First-principles data

Crystal, Space group, System, Method, Remark, "E_bind (neutral defects, energy released on pairing) [eV]"
monoclinic HfO2, P21/c, Ca on Hf's site next to In on Hf's site, HSE, the host may rearrange around Ca_Hf–In_Hf(0); the host may rearrange around Ca_Hf(0), 0.91